Crystal; System; Method; Remark; Result
vapor-phase conversion of W(CO)5 into WHBr(CO)5 via HBr oxidative addition; -; transition-state theory with Eckart tunneling on r2SCAN-D4//ωB97X-D3(BJ); "the same calculation in ωB97M-V missed its lab check on rates; in ωB97M-V at 300 °C it's limited by collisions, so only an upper bound; part of the path wasn't followed, so the barrier may be higher; overstated, as the saddle lies below the reactants; may be far slower at low pressure"; "log10 of the rate constant in cm³ molecule⁻¹ s⁻¹ (100 °C, high-pressure limit) -9.6; log10 of the rate constant in cm³ molecule⁻¹ s⁻¹ (200 °C, high-pressure limit) -9.5; log10 of the rate constant in cm³ molecule⁻¹ s⁻¹ (300 °C, high-pressure limit) -9.5; log10 of the rate constant in cm³ molecule⁻¹ s⁻¹ (400 °C, high-pressure limit) -9.6"
gas-phase proton-transfer reaction Sn(CH3)3F + HF → Sn(CH3)2F2 + CH4; -; transition-state theory with Eckart tunneling on r2SCAN-D4//ωB97X-D3(BJ); the same calculation in ωB97M-V missed its lab check on rates; "log10 of the rate constant in cm³ molecule⁻¹ s⁻¹ (100 °C, high-pressure limit) -20.0; log10 of the rate constant in cm³ molecule⁻¹ s⁻¹ (200 °C, high-pressure limit) -18.6; log10 of the rate constant in cm³ molecule⁻¹ s⁻¹ (300 °C, high-pressure limit) -17.6; log10 of the rate constant in cm³ molecule⁻¹ s⁻¹ (400 °C, high-pressure limit) -16.9"
gas-phase proton-transfer reaction HfCl3I + HI → HfCl2I2 + HCl; -; transition-state theory with Eckart tunneling on PW6B95-D3(BJ)//ωB97X-D3(BJ); the same calculation in ωB97M-V missed its lab check on rates; "log10 of the rate constant in cm³ molecule⁻¹ s⁻¹ (100 °C, high-pressure limit) -18.1; log10 of the rate constant in cm³ molecule⁻¹ s⁻¹ (200 °C, high-pressure limit) -17.1; log10 of the rate constant in cm³ molecule⁻¹ s⁻¹ (300 °C, high-pressure limit) -16.3; log10 of the rate constant in cm³ molecule⁻¹ s⁻¹ (400 °C, high-pressure limit) -15.8"
gas-phase proton-transfer reaction SiCl4 + CH3SH → SiCl3SCH3 + HCl; -; transition-state theory with Eckart tunneling on PBE0-D3(BJ)//ωB97X-D3(BJ); the same calculation in ωB97M-V missed its lab check on rates; "log10 of the rate constant in cm³ molecule⁻¹ s⁻¹ (100 °C, high-pressure limit) -29.4; log10 of the rate constant in cm³ molecule⁻¹ s⁻¹ (200 °C, high-pressure limit) -26.1; log10 of the rate constant in cm³ molecule⁻¹ s⁻¹ (300 °C, high-pressure limit) -24.0; log10 of the rate constant in cm³ molecule⁻¹ s⁻¹ (400 °C, high-pressure limit) -22.4"
Rh(Me-amd)(CO)2 + Cl → Rh(CH3NC(CH3)NCH2)(CO)2 + HCl in the gas phase; Me-amd: N,N'-dimethylacetamidinate; transition-state theory with Eckart tunneling on ωB97M-V//ωB97X-D3(BJ); "not checked against measurements; in ωB97M-V at 300 °C it's limited by collisions, so only an upper bound; overstated, as the saddle lies below the reactants"; "log10 of the rate constant in cm³ molecule⁻¹ s⁻¹ (100 °C, high-pressure limit) -9.4; log10 of the rate constant in cm³ molecule⁻¹ s⁻¹ (200 °C, high-pressure limit) -9.4; log10 of the rate constant in cm³ molecule⁻¹ s⁻¹ (300 °C, high-pressure limit) -9.3; log10 of the rate constant in cm³ molecule⁻¹ s⁻¹ (400 °C, high-pressure limit) -9.3"
gas-phase abstraction Al(CH3CH(CH3)O)(CH3)2 + Br → Al(CH3CH(CH3)O)(CH2)(CH3) + HBr; -; transition-state theory with Eckart tunneling on PW6B95-D3(BJ)//ωB97X-D3(BJ); the pair may be trapped as a complex; "log10 of the rate constant in cm³ molecule⁻¹ s⁻¹ (100 °C, high-pressure limit) -17.1; log10 of the rate constant in cm³ molecule⁻¹ s⁻¹ (200 °C, high-pressure limit) -16.0; log10 of the rate constant in cm³ molecule⁻¹ s⁻¹ (300 °C, high-pressure limit) -15.2; log10 of the rate constant in cm³ molecule⁻¹ s⁻¹ (400 °C, high-pressure limit) -14.6"
gas-phase proton-transfer reaction SiH2IN(CH3)2 + HI → SiHI2N(CH3)2 + H2; -; transition-state theory with Eckart tunneling on r2SCAN-D4//ωB97X-D3(BJ); the same calculation in ωB97M-V missed its lab check on rates; "log10 of the rate constant in cm³ molecule⁻¹ s⁻¹ (100 °C, high-pressure limit) -29.1; log10 of the rate constant in cm³ molecule⁻¹ s⁻¹ (200 °C, high-pressure limit) -25.7; log10 of the rate constant in cm³ molecule⁻¹ s⁻¹ (300 °C, high-pressure limit) -23.4; log10 of the rate constant in cm³ molecule⁻¹ s⁻¹ (400 °C, high-pressure limit) -21.8"
the gas-phase oxygen transfer NiCl2 + N2O → NiOCl2 + N2; -; transition-state theory with Eckart tunneling on PBE0-D3(BJ)//ωB97X-D3(BJ); "the same calculation in ωB97M-V missed its lab check on rates; needs a change of spin, so may be far slower; a path in another spin may be far faster; a far lower saddle may exist"; "log10 of the rate constant in cm³ molecule⁻¹ s⁻¹ (100 °C, quintet path, high-pressure limit) -47.9; log10 of the rate constant in cm³ molecule⁻¹ s⁻¹ (200 °C, quintet path, high-pressure limit) -40.1; log10 of the rate constant in cm³ molecule⁻¹ s⁻¹ (300 °C, quintet path, high-pressure limit) -34.9; log10 of the rate constant in cm³ molecule⁻¹ s⁻¹ (400 °C, quintet path, high-pressure limit) -31.2"
gas-phase oxidative addition CuCp + SiH2Cl2 → Cu(SiH2Cl)CpCl; -; transition-state theory with Eckart tunneling on ωB97M-V//ωB97X-D3(BJ); "this method missed its lab check on rates; overstated, as the saddle lies below the reactants; may be far slower at low pressure"; "log10 of the rate constant in cm³ molecule⁻¹ s⁻¹ (100 °C, high-pressure limit) -11.0; log10 of the rate constant in cm³ molecule⁻¹ s⁻¹ (200 °C, high-pressure limit) -11.8; log10 of the rate constant in cm³ molecule⁻¹ s⁻¹ (300 °C, high-pressure limit) -12.2; log10 of the rate constant in cm³ molecule⁻¹ s⁻¹ (400 °C, high-pressure limit) -12.6"
gas-phase proton-transfer reaction RuF5 + HI → RuF4I + HF; -; transition-state theory with Eckart tunneling on CCSD(T)//ωB97X-D3(BJ); "the same calculation in ωB97M-V missed its lab check on rates; in ωB97M-V at 300 °C it's limited by collisions, so only an upper bound; overstated, as the saddle lies below the reactants; its basis overbinds saddles with such heavy atoms, so the barrier is probably too low"; "log10 of the rate constant in cm³ molecule⁻¹ s⁻¹ (100 °C, high-pressure limit) -9.6; log10 of the rate constant in cm³ molecule⁻¹ s⁻¹ (200 °C, high-pressure limit) -9.6; log10 of the rate constant in cm³ molecule⁻¹ s⁻¹ (300 °C, high-pressure limit) -9.5; log10 of the rate constant in cm³ molecule⁻¹ s⁻¹ (400 °C, high-pressure limit) -9.6"
silylation channel of the gas-phase RuCl4 + SiHCl3 reaction leading to Ru(SiCl3)Cl3 + HCl; -; transition-state theory with Eckart tunneling on r2SCAN-D4//ωB97X-D3(BJ); "not checked against measurements; a ground state's spin is unsure"; "log10 of the rate constant in cm³ molecule⁻¹ s⁻¹ (100 °C, high-pressure limit) -26.2; log10 of the rate constant in cm³ molecule⁻¹ s⁻¹ (200 °C, high-pressure limit) -23.7; log10 of the rate constant in cm³ molecule⁻¹ s⁻¹ (300 °C, high-pressure limit) -22.1; log10 of the rate constant in cm³ molecule⁻¹ s⁻¹ (400 °C, high-pressure limit) -20.9"
gas-phase oxidative addition MoCp2 + GeH4 → MoH(GeH3)Cp2; -; transition-state theory with Eckart tunneling on ωB97M-V//ωB97X-D3(BJ); "this method missed its lab check on rates; spin-contaminated; needs a change of spin, so may be far slower; another path, which needs no crossing of spins, may set the rate; may be far slower at low pressure"; "log10 of the rate constant in cm³ molecule⁻¹ s⁻¹ (100 °C, singlet path, high-pressure limit) -17.7; log10 of the rate constant in cm³ molecule⁻¹ s⁻¹ (200 °C, singlet path, high-pressure limit) -16.6; log10 of the rate constant in cm³ molecule⁻¹ s⁻¹ (300 °C, singlet path, high-pressure limit) -15.9; log10 of the rate constant in cm³ molecule⁻¹ s⁻¹ (400 °C, singlet path, high-pressure limit) -15.4"